Simulation summary

Calculations on the reaction [C5H13O2Si]* + Ru(chd)(CO)3 → [C5H13O2Si]Ru(chd)(CO)2* + CO (Ru(chd)(CO)3 = tricarbonyl(1,3-cyclohexadiene)ruthenium) at a full inhibitor layer of trimethoxy(propyl)silane (bound by Si(nPr)(OMe)3 + H* → SiC5H13O2* + CH4O; 2.8 per nm²) on a-SiO2 with an OH site density of 4.1 sites/nm² (1.45 nm² supercell, gas pressure 10 Pa) with transition-state theory on ωB97M-V//r²SCAN+rVV10 (remark: not checked against measurements; an unconfirmed saddle; one patch of a glass that a learned potential made; the slab has a lower form; with estimated vibrations) yield a base-10 logarithm of the per-site net rate in s⁻¹ at 150 °C, assuming no competing reactions of -14.6, a base-10 logarithm of the per-site net rate in s⁻¹ at 250 °C, assuming no competing reactions of -11.8 and a base-10 logarithm of the per-site net rate in s⁻¹ at 350 °C, assuming no competing reactions of -10.0.